DFT results

According to PBE, CaTi2B6 in P6/mmm has a magnetic moment per atom of 0.00 μB per atom.
According to PBE, Na<sub>3</sub>TeF in Pm-3m, no. 221 has a magnetic moment per atom of 0.00 μB per atom.
According to r2SCAN, Ti<sub>2</sub>Ni in Cmmm, no. 65 has a magnetic moment per atom of 0.00 μB per atom.
According to r2SCAN, Fe<sub>8</sub>Rh<sub>3</sub>Al in P4mm, no. 99 has a magnetic moment per atom of 2.06 μB per atom.
According to r2SCAN, KLaPd<sub>2</sub>O<sub>4</sub> in P4/mmm, no. 123 has a magnetic moment per atom of 0.00 μB per atom.
At the r2SCAN+U level, RbFeF<sub>5</sub> in P4/m, no. 83 shows a magnetic moment per atom of 0.00 μB per atom.
At the r2SCAN level, La<sub>3</sub>CrN<sub>3</sub> in P6<sub>3</sub>/m, no. 176 shows a magnetic moment per atom of 0.00 μB per atom.
According to PBEsol, KAuS<sub>2</sub> in Pmmm, no. 47 has a magnetic moment per atom of 0.00 μB per atom.
At the r2SCAN+U level, Ba<sub>2</sub>Co<sub>2</sub>O<sub>5</sub> in Cc, no. 9 shows a magnetic moment per atom of 0.00 μB per atom.
According to r2SCAN, SrZnSi<sub>2</sub>N<sub>4</sub> in P2<sub>1</sub>, no. 4 has a magnetic moment per atom of 0.00 μB per atom.
According to r2SCAN, Nb<sub>4</sub>FeSi in P4/mcc, no. 124 has a magnetic moment per atom of 0.00 μB per atom.
According to r2SCAN, NpRh2Si2 in I4/mmm has a magnetic moment per atom of 0.00 μB per atom.